1. [Ca(NO3)(OH)(H2O)5] dissolved in water, distorted pentagonal bipyramidal, singlet, ligand bound by 1 O; ligand, in any protonation state: nitrate: ωB97M-V/SMD//B3LYP-D4 with no outer waters Ca charge in Knizia's intrinsic atomic orbital scheme 1.77 e, intrinsic atomic orbital (IAO) charge of the NO3 ligand -0.89 e, mean IAO fragment charge per aquo ligand -0.01 e, net IAO charge on coordinated hydroxide -0.82 e, most positive H atomic charge (IAO) 0.429 e